{"formula": "Zn₄NiSc", "sg": "P-6m2", "case": "lattice fixed to that of YNiZn₄", "xc": "PBEsol", "phonon-limited resistivity at 300 K [μΩ cm]": 47.4}